{"compound": "monoclinic HfO2", "system": "In-In pair (In(Hf)–In(Hf)), q = -1, S = 1/2, approximately C1 symmetry", "method": "DD-PBE0 on HSE06 geometries", "remark": "this charge is never the stable one", "total spin population on the Hf atoms [electrons]": -0.02, "total spin population on the In atoms [electrons]": -0.01, "total spin population on the O atoms [electrons]": 1.02}
{"compound": "HfZrO4", "space_group": "Pc", "system": "La on Zr's site next to Ta on Hf's site, polar orthorhombic phase, Hf and Zr in alternate (001) planes, charge +1, spin 1/2, about C1 symmetry", "method": "PBEsol on HSE06 geometries", "remark": "a lower, rearranged state exists", "total spin population on the Hf atoms [electrons]": 0.00, "total spin population on the La atoms [electrons]": 0.04, "total spin population on the O atoms [electrons]": 0.98, "total spin population on the Ta atoms [electrons]": 0.00, "total spin population on the Zr atoms [electrons]": -0.01}